## amorphous InGaZnO_x (In/Ga/Zn molar ratio 1/2/1), O atom (bonded to 1 In and 2 Ga; 3.37 Å from the defect) at interstitial H (charge -1; as a hydroxyl; nearest metals In at 2.5 Å, In at 2.6 Å, In at 2.6 Å, Ga at 2.9 Å and In at 3.0 Å)
r2SCAN results
remark: such values missed their lab check; a learned potential made the glass; it may ionize in a larger cell; metals trap two of the electrons, and in HSE06 such forms are almost never as stable as charge +1; includes a lasting rearrangement of the glass
electric quadrupole coupling constant C_Q of the O-17 nucleus: -4.29 MHz
EFG asymmetry parameter η: 0.87

## amorphous InGaZnO4, O atom (bonded to 1 In, 1 Ga and 1 Zn at 1.80 to 2.06 Å), defect-free, quenched sample 3
r2SCAN with semicore states results
remark: such values missed their lab check; a learned potential made the glass
electric quadrupole coupling constant C_Q of the O-17 nucleus: 5.57 MHz

## amorphous InGaZnO_x (In/Ga/Zn molar ratio 5/1/3), O atom (bonded to 2 In, 1 Ga and 1 Zn; 3.31 Å from the defect) at an O vacancy holding two H (charge 0; as two H on metals; the missing O was bonded to 3 In and 1 Ga; nearest metals Ga at 1.9 Å, In at 2.3 Å, In at 2.3 Å, In at 2.4 Å and In at 3.5 Å)
HSE06 on r2SCAN geometries results
remark: such values missed their lab check; a learned potential made the glass
electric quadrupole coupling constant C_Q of the O-17 nucleus: 2.67 MHz

## amorphous InGaZnO_x (In/Ga/Zn molar ratio 3/1/2), O atom (bonded to 3 In and 2 Zn at 2.01 to 2.53 Å), quenched structure 6, no defects
LAK on r2SCAN geometries results
remark: such values missed their lab check; a learned potential made the glass; the sign means little, as η is near 1
electric quadrupole coupling constant C_Q of the O-17 nucleus: -2.35 MHz

## non-crystalline In-Zn oxide of metal composition In:Zn = 1:1, O atom (bonded to 4 In; 3.69 Å from the defect) at an O vacancy holding two H (charge 0; as two H on metals; the missing O was bonded to 3 In and 1 Zn; nearest metals Zn at 1.9 Å, In at 2.1 Å, In at 2.2 Å, In at 2.7 Å and Zn at 3.2 Å)
r2SCAN results
remark: such values missed their lab check; a learned potential made the glass
electric quadrupole coupling constant C_Q of the O-17 nucleus: 5.96 MHz
EFG asymmetry parameter η: 0.57

## amorphous Ga-Zn oxide (Ga:Zn = 1:1), O atom (bonded to 1 Ga and 3 Zn; 3.88 Å from the defect) at interstitial H (charge -1; as H on metal; nearest metals Zn at 1.6 Å, Zn at 1.9 Å, Ga at 2.2 Å, Ga at 3.0 Å and Ga at 3.1 Å)
LAK on r2SCAN geometries results
remark: such values missed their lab check; a learned potential made the glass; usually not the lowest form at this charge
electric quadrupole coupling constant C_Q of the O-17 nucleus: -3.24 MHz

## amorphous InGaZnO_x (In/Ga/Zn molar ratio 4/1/1), O atom (bonded to 3 In; to 3 In and 1 Zn without the defect; 2.79 Å from the defect) at interstitial H (charge -1; as H on metal; nearest metals Zn at 1.6 Å, In at 1.8 Å, In at 3.0 Å, Ga at 3.2 Å and In at 3.2 Å)
r2SCAN results
remark: such values missed their lab check; a learned potential made the glass; usually not the lowest form at this charge
electric quadrupole coupling constant C_Q of the O-17 nucleus: 4.57 MHz
EFG asymmetry parameter η: 0.41

## amorphous In-Ga-Zn oxide (In:Ga:Zn = 3:1:1), O atom (neighbours Zn at 1.92 Å (which has 4 O), Zn at 1.94 Å (4 O), Zn at 1.96 Å (4 O), In at 2.17 Å (6 O); 2.98 Å from the defect) at an O vacancy (charge 0; the missing O was bonded to 2 In and 2 Zn; nearest metals In at 1.7 Å, Zn at 2.1 Å, In at 2.2 Å, Zn at 2.6 Å and Ga at 3.2 Å)
LAK on r2SCAN geometries results
remark: such values missed their lab check; a learned potential made the glass
electric quadrupole coupling constant C_Q of the O-17 nucleus: 1.94 MHz
EFG asymmetry parameter η: 0.33

## amorphous In-Ga-Zn oxide (In:Ga:Zn = 1:3:6), O atom (bonded to 1 In and 2 Zn; 2.22 Å from the defect) at interstitial H (charge +1; as a hydroxyl; nearest metals Zn at 2.5 Å, In at 2.5 Å, Zn at 2.8 Å, In at 2.8 Å and Zn at 2.8 Å)
HSE06 on r2SCAN geometries results
remark: such values missed their lab check; a learned potential made the glass; the sign means little, as η is near 1
electric quadrupole coupling constant C_Q of the O-17 nucleus: -3.88 MHz

## non-crystalline In-Zn oxide of metal composition In:Zn = 1:2, O atom (bonded to 2 In and 2 Zn; 3.81 Å from the defect) at an O vacancy (charge 0; the missing O was bonded to 2 In and 2 Zn; nearest metals In at 1.5 Å, Zn at 1.9 Å, In at 2.6 Å, Zn at 3.0 Å and Zn at 3.0 Å)
r2SCAN results
remark: such values missed their lab check; a learned potential made the glass; the sign means little, as η is near 1
electric quadrupole coupling constant C_Q of the O-17 nucleus: -0.90 MHz
EFG asymmetry parameter η: 0.98

## amorphous InGaZnO_x (In/Ga/Zn molar ratio 5/1/6), O atom (bonded to 1 In, 1 Ga and 1 Zn at 1.91 to 2.08 Å), quenched structure 2, no defects
r2SCAN results
remark: such values missed their lab check; a learned potential made the glass
electric quadrupole coupling constant C_Q of the O-17 nucleus: -3.39 MHz
EFG asymmetry parameter η: 0.54

## non-crystalline In-Ga oxide of metal composition In:Ga = 3:1, O atom (bonded to 2 In and 2 Ga; to 1 In and 2 Ga without the defect; 3.51 Å from the defect) at an O vacancy holding one H (charge +1; as H on metal; the missing O was bonded to 1 In and 2 Ga; nearest metals Ga at 1.8 Å, Ga at 2.2 Å, In at 2.3 Å, In at 3.2 Å and Ga at 3.2 Å)
r2SCAN results
remark: such values missed their lab check; a learned potential made the glass
electric quadrupole coupling constant C_Q of the O-17 nucleus: -2.77 MHz
EFG asymmetry parameter η: 0.57

## amorphous InGaZnO_x (In/Ga/Zn molar ratio 4/2/3), O atom (bonded to 1 In, 1 Ga and 2 Zn; to 1 In, 1 Ga and 1 Zn without the defect; 3.01 Å from the defect) at interstitial H (charge +1; as a hydroxyl; nearest metals Zn at 2.4 Å, Zn at 2.5 Å, Zn at 2.6 Å, In at 2.8 Å and In at 3.6 Å)
r2SCAN results
remark: such values missed their lab check; a learned potential made the glass; includes a lasting rearrangement of the glass
electric quadrupole coupling constant C_Q of the O-17 nucleus: 2.68 MHz
EFG asymmetry parameter η: 0.49

## amorphous InGaZnO_x (In/Ga/Zn molar ratio 2/2/1), O atom (bonded to 3 In and 1 Zn; 3.22 Å from the defect) at interstitial H (charge +1; as a hydroxyl; nearest metals Zn at 2.5 Å, Zn at 2.6 Å, Ga at 2.7 Å, In at 2.7 Å and In at 2.9 Å)
r2SCAN results
remark: such values missed their lab check; a learned potential made the glass
electric quadrupole coupling constant C_Q of the O-17 nucleus: 2.64 MHz
EFG asymmetry parameter η: 0.65

## non-crystalline Ga2O3, O atom (neighbours Ga at 1.81 Å (which has 4 O), Ga at 1.81 Å (4 O); 2.89 Å from the defect) at an O vacancy (charge 0; the missing O was bonded to 3 Ga; nearest metals Ga at 1.4 Å, Ga at 1.5 Å, Ga at 2.3 Å, Ga at 3.2 Å and Ga at 3.6 Å)
r2SCAN results
remark: such values missed their lab check; a learned potential made the glass
electric quadrupole coupling constant C_Q of the O-17 nucleus: 5.23 MHz
EFG asymmetry parameter η: 0.75

## amorphous InGaZnO_x (In/Ga/Zn molar ratio 3/2/1), O atom (bonded to 3 In; to 4 In without the defect; 3.74 Å from the defect) at an O vacancy holding one H (charge -1; as H on metal; the missing O was bonded to 2 In and 2 Ga; nearest metals Ga at 2.0 Å, In at 2.1 Å, In at 2.2 Å, Ga at 2.2 Å and In at 3.5 Å)
r2SCAN results
remark: such values missed their lab check; a learned potential made the glass; metals trap two of the electrons, and in HSE06 such forms are almost never as stable as charge +1
electric quadrupole coupling constant C_Q of the O-17 nucleus: 4.59 MHz
EFG asymmetry parameter η: 0.31